First-principles data

With r2SCAN on HSE06 geometries, we obtain for the O vacancy next to a substitutional Y impurity at the Zr site (VO–YZr) in ordered Hf0.5Zr0.5O2 (space group Pc) (polar orthorhombic phase, Hf and Zr in alternate (001) planes, charge 0, spin 1/2, on the O site with 1 Hf and 2 Zr at a mean 2.11 Å, about C1 symmetry, nucleus: Zr with 6 O at 2.01 to 2.25 Å, 3.59 Å from the atom with the most spin) (remark: the isotropic part is numerically unsure by about 3 MHz; the isotropic part lacks core polarization; in a test radical the isotropic part was over 25% off the all-electron value) a ⁹¹Zr Fermi contact term A_iso of -38.1 MHz.
With PBEsol ΔSCF on r2SCAN geometries, we obtain for a substitutional W impurity at the Hf site next to a substitutional C impurity at the O site (WHf–CO) in monoclinic hafnia (space group P2_1/c) (charge 0, on the O site with 3 Hf at 2.04 to 2.14 Å, atom: C with 1 W at 1.77 Å and 2 Hf at 2.20 to 2.26 Å, part of the defect) (remark: such values missed their lab check) a C 1s core-level binding energy shift relative to interstitial C in charge state +4 of -9.79 eV.